Simulation summary

[HSE06] Rb2CdGeTe4 (I-42m): calculated electronic band gap = 1.30 eV